Computed values

Formula, Space group, System, Method, Formation enthalpy [eV]
LiCaAs, P4/nmm, "Li_Ca[0], 24-atom host supercell, chemical potentials taken from the elemental phases", GGA-PBEsol, 1.7